Calculated properties

When Mg6As2PBr3 in R32 is calculated with TPSS, the ΔHf is -0.8 eV atom⁻¹. We ran LDA on a L10 CoNi(110) slab (10.3 Å thick) and found that its electron work function is 5.2 eV. We ran optB88-vdW on a (100) thin film of NaGa4 (roughly 8 angstroms thick) and found that its electron work function is 4.0 eV. When a two-dimensional crystal of WMoO6 in Pm, #6 (2L) is calculated with PBE (remark: doubtful), the ionization potential is 7.6 eV. When ZrTiO4 in C2/m is calculated with SevenNet-l3i5 (machine-learned potential), the ΔHf is -3.2 eV atom⁻¹. Measurements on ZrTiO4 (Pbcn) find a formation enthalpy of -2024.1 kJ/mol (298 K). We ran SevenNet-l3i5 (machine-learned potential) on Hf3Ge2SiN8 in C2/m, #12 (remark: doubtful: the cell and its end members may not have kept one structure) and found that its mixing enthalpy with respect to R-3m Ge5SiN8 and R-3m Hf5SiN8 is 115.2 meV atom⁻¹. We ran r2SCAN on a NbCo6Ge6(10-11) slab in P6/mmm, #191 (3.7 Å thick) and found that its average DOS within approximately ±0.2 eV of the Fermi level is 0.735 states/eV per atom. When a Rh3Te2(100) slab in Cmcm, #63 (5.5 Å thick) is calculated with PBEsol, the average nearest-neighbour interatomic distance is 2.581 Å, the film thickness (nucleus to nucleus) is 4.019 Å and the smallest interatomic separation is 2.539 Å. When a (101) thin film of BaCu2As2 (thickness ≈ 8 Å, indices referred to the ordered cell, Bi substituted for the outermost As) is calculated with LDA, the computed band gap is 0.0 eV. We ran LDA on beryllium telluride in F-43m, #216 and found that its computed band gap is 2.4 eV. Experiment gives it a band gap of 2.8 eV (zinc blende, 300 K, indirect, optical reflection). We ran MACE-MPA-0 (machine-learned potential) on Ge substituting for Bi in Rh2Bi in Fm-3m (1 in 8) and found that its ΔE_sub is -1.5 eV. When an In2PSb(11-20) slab in R-3m, #166 (8.0 Å thick) is calculated with rev-vdW-DF2, the electron work function is 4.4 eV. We ran PBE on a PtPd(110) slab in I4_1/amd, #141 (5.6 Å thick) and found that its specific surface energy is 1.8 J/m^2. When a two-dimensional crystal of MoSeTe in P-3m1, #164 (4L) is calculated with HSE06@PBE, the conduction band minimum below the vacuum level is 4.1 eV. We ran PBEsol on a Nb2TaCN2(110) slab in I4mm, #107 (6.6 Å thick) and found that its average DOS within approximately ±0.2 eV of the Fermi level is 0.584 states/eV per atom. We ran PBEsol on bismuth incorporated on the titanium sublattice (BiTi) (site 2 of 2) in LiTi2O4 in Imm2, #44 (1 of 10 replaced) and found that its average DOS within approximately ±0.4 eV of the Fermi level is 0.211 states/eV per atom.